* GaInSSe, two-dimensional structure, +0.75% equibiaxial in-plane strain: GGA-PBEsol minimum optical phonon frequency ω_min at the Γ point (imaginary modes negative) 50.22 1/cm
* aluminum arsenide, (001) biaxial strain, ε = -1.5%: GGA-PBE minimum optical phonon frequency ω_min at the Γ point (imaginary modes negative) 351.2 1/cm, average ε_∞ 9.453, polarization-averaged long-wavelength refractive index 3.075; vs experiment: unstrained AlAs (zincblende, F-43m): electronic permittivity 8.16, refractive index 3.2 (298 K)
* Mn2Co3Pd3 (P-4m2): MACE-MPA-0 (machine-learned potential) minimum optical phonon frequency ω_min at the Γ point (imaginary modes negative) 102.0 1/cm
* mercury sulfide (P6₃mc): DFT-LDA minimum optical phonon frequency ω_min at the Γ point (imaginary modes negative) 21.57 1/cm
* Pd₂BaP₂ (P4/mmm): rev-vdW-DF2 minimum optical phonon frequency ω_min at the Γ point (imaginary modes negative) 87.23 1/cm
* cubic strontium hafnate: DFT-LDA minimum optical phonon frequency ω_min at the Γ point (imaginary modes negative) -61.58 1/cm, average ε_∞ 4.377, polarization-averaged long-wavelength refractive index 2.092, signed birefringence (n_ε − n_ω) 0.000
* AlGaCo₂ (P4/mmm), (110) biaxial strain, ε = -1%: GGA-PBE minimum optical phonon frequency ω_min at the Γ point (imaginary modes negative) 182.9 1/cm
* hafnon (hafnium silicate): PET-OMat-S (machine-learned potential) minimum optical phonon frequency ω_min at the Γ point (imaginary modes negative) 145.1 1/cm